Simulation summary

post-reactive complex in the gas-phase abstraction reaction of Ti(CH3)Cl3 with SiH3 to give Ti(CH3)Cl2 and SiH3Cl, doublet by PW6B95-D3(BJ)//ωB97X-D3(BJ) (remark: not checked against measurements) → H − H(separated reactants) at 298 K -94.2 kJ mol⁻¹
the product complex of the gas-phase reaction Si(OCH3)3(CH2CH2CH3) + SiCl(OSiH3)3 → SiCl(OCH3)2(CH2CH2CH3) + Si(OCH3)(OSiH3)3, singlet; second reactant: a molecular model of a chloride; surface modeled: silica by r²SCAN-D4//ωB97X-D3(BJ) (remark: not checked against measurements) → H − H(separated reactants) at 298 K -43.9 kJ mol⁻¹
reactant complex of the gas-phase abstraction Rh(Me-amd)(CO)2 + CH3 → Rh(CH3NC(CH3)NCH2)(CO)2 + CH4, doublet; Me-amd: N,N'-dimethylacetamidinate by r²SCAN-D4//ωB97X-D3(BJ) (remark: not checked against measurements) → H − H(separated reactants) at 298 K 0.2 kJ mol⁻¹
the reactant complex of the gas-phase reaction Ru(dmpd)2 + Si(OH)(NH2)3 → Ru(OSi(NH2)3)(dmpd) + Hdmpd, singlet; second reactant: a molecular model of a silanol on nitride; surface modeled: silicon nitride; Hdmpd: 2,4-dimethyl-1,3-pentadiene, dmpd: 2,4-dimethylpentadienyl by r²SCAN-D4//ωB97X-D3(BJ) (remark: not checked against measurements) → H − H(separated reactants) at 298 K -21.1 kJ mol⁻¹